Simulation summary

rev-vdW-DF2 predicts that the elementary reaction Si3H8* → SiH3SiHSiH3* + H* on the Si-terminated (111) surface of C54-phase TiSi2 at a preadsorbed I coverage of 5.9 nm⁻² (periodic surface cell of 1.36 square nanometres) (remark: the layer has a lower arrangement that the search missed) has a Si-H distance in the transition state (breaking bond) of 1.98 Å, a magnitude of the transition state's imaginary frequency (rigid slab) of 449 cm-1, a net Bader charge on the adsorbate in the transition state of -0.38 e and a zero-point correction to the forward barrier of -0.08 eV.